DFT results

Crystal  Space group  Functional  Result
ZrCuSiP  P4/nmm  GGA-PBEsol  lowest principal resistivity ρ_min at 300 K (phonon scattering only) 12.70 μΩ-cm; ratio of the largest to the smallest principal resistivity 2.54; electron-phonon resistivity at 77 K in the Ziman approximation 1.22 μΩ-cm; temperature coefficient of the phonon-limited resistivity at 300 K 0.419 % per K; electron momentum relaxation time at 300 K (Drude model) 31.2 fs; ħω_p (PBEsol) 3.14 eV
Sc2TlC  P6_3/mmc  GGA-PBEsol  lowest principal resistivity ρ_min at 300 K (phonon scattering only) 16.77 μΩ-cm; ratio of the largest to the smallest principal resistivity 32.84; electron-phonon resistivity at 77 K in the Ziman approximation 5.02 μΩ-cm; temperature coefficient of the phonon-limited resistivity at 300 K 0.35 % per K; electron momentum relaxation time at 300 K (Drude model) 15.5 fs; ħω_p (PBEsol) 3.57 eV
Sc2IrH2  I4/mmm  GGA-PBEsol  lowest principal resistivity ρ_min at 300 K (phonon scattering only) 8.91 μΩ-cm; ratio of the largest to the smallest principal resistivity 1.16; electron-phonon resistivity at 77 K in the Ziman approximation 1.03 μΩ-cm; temperature coefficient of the phonon-limited resistivity at 300 K 0.423 % per K; electron momentum relaxation time at 300 K (Drude model) 31.0 fs; ħω_p (PBEsol) 4.01 eV
Ti2Ir2AlB2  Cmmm  GGA-PBEsol  lowest principal resistivity ρ_min at 300 K (phonon scattering only) 5.58 μΩ-cm; ratio of the largest to the smallest principal resistivity 32.74; resistivity of a square wire of width 8 nm at 300 K 8.5 μΩ-cm
Sc2TcPt  Fm-3m  GGA-PBEsol  lowest principal resistivity ρ_min at 300 K (phonon scattering only) 6.16 μΩ-cm; ratio of the largest to the smallest principal resistivity 1.00; electron-phonon resistivity at 77 K in the Ziman approximation 0.82 μΩ-cm; temperature coefficient of the phonon-limited resistivity at 300 K 0.37 % per K; electron momentum relaxation time at 300 K (Drude model) 21.5 fs; ħω_p (PBEsol) 6.08 eV
Ti2SiN  P6_3/mmc  r²SCAN  lowest principal resistivity ρ_min at 300 K (phonon scattering only) 9.64 μΩ-cm; ratio of the largest to the smallest principal resistivity 4.53; phonon-limited resistivity at 77 K from the Ziman formula (r2SCAN) 1.15 μΩ-cm; temperature coefficient of resistivity (TCR) due to electron-phonon scattering at 300 K, calculated with r2SCAN 0.434 % per K; electron transport lifetime τ_tr at 300 K (Drude model, r2SCAN) 15.4 fs; r2SCAN plasma frequency 4.94 eV
NiAuSn2  P-3m1  r²SCAN  lowest principal resistivity ρ_min at 300 K (phonon scattering only) 8.94 μΩ-cm; ratio of the largest to the smallest principal resistivity 2.35; phonon-limited resistivity at 77 K from the Ziman formula (r2SCAN) 2.14 μΩ-cm; temperature coefficient of resistivity (TCR) due to electron-phonon scattering at 300 K, calculated with r2SCAN 0.35 % per K; electron transport lifetime τ_tr at 300 K (Drude model, r2SCAN) 10.8 fs; r2SCAN plasma frequency 6.41 eV
Os2AlSi  Fm-3m  GGA-PBEsol  lowest principal resistivity ρ_min at 300 K (phonon scattering only) 8.98 μΩ-cm; ratio of the largest to the smallest principal resistivity 1.00; resistivity of a square wire of width 8 nm at 300 K 17.0 μΩ-cm
LiAg2  P-3m1  GGA-PBEsol  lowest principal resistivity ρ_min at 300 K (phonon scattering only) 3.15 μΩ-cm; ratio of the largest to the smallest principal resistivity 2.49; resistivity of a square wire of width 8 nm at 300 K 9.6 μΩ-cm
Ca2MgAg3  R-3m  GGA-PBEsol  lowest principal resistivity ρ_min at 300 K (phonon scattering only) 9.11 μΩ-cm; ratio of the largest to the smallest principal resistivity 1.17; electron-phonon resistivity at 77 K in the Ziman approximation 1.94 μΩ-cm; temperature coefficient of the phonon-limited resistivity at 300 K 0.35 % per K; electron momentum relaxation time at 300 K (Drude model) 16.5 fs; ħω_p (PBEsol) 5.42 eV
LiSn  P4/mmm  GGA-PBEsol  lowest principal resistivity ρ_min at 300 K (phonon scattering only) 6.45 μΩ-cm; ratio of the largest to the smallest principal resistivity 2.13; electron-phonon resistivity at 77 K in the Ziman approximation 1.47 μΩ-cm; temperature coefficient of the phonon-limited resistivity at 300 K 0.354 % per K; electron momentum relaxation time at 300 K (Drude model) 8.1 fs; ħω_p (PBEsol) 8.78 eV
YGa2  P6/mmm  r²SCAN  lowest principal resistivity ρ_min at 300 K (phonon scattering only) 23.10 μΩ-cm; ratio of the largest to the smallest principal resistivity 2.00; phonon-limited resistivity at 77 K from the Ziman formula (r2SCAN) 5.55 μΩ-cm; temperature coefficient of resistivity (TCR) due to electron-phonon scattering at 300 K, calculated with r2SCAN 0.35 % per K; electron transport lifetime τ_tr at 300 K (Drude model, r2SCAN) 7.7 fs; r2SCAN plasma frequency 4.78 eV